Simulation summary

Q: What does r2SCAN+D3(BJ) give for Zr4Se5S3 [Cm]?
A: The average nearest-neighbor distance at the 6-coordinate Zr site is 2.663 Å.

Task: estimate the PBE result for ordered Sn0.5Ge0.5Si2N4 [R3m] (remark: doubtful).
Answer: harmonic mean of the directional hole effective masses 1.221 m₀

Task: estimate the r2SCAN result for gold diantimonide [Fm-3m] (remark: doubtful).
Answer: N(E) within ~0.2 eV of EF 0.335 states/eV per atom and mean magnitude of the group velocity on the Fermi surface 11.24 10⁵ m/s

Task: estimate the PBEsol result for ZrSi2O6 [C222].
Answer: atomic volume 17 Å^3/atom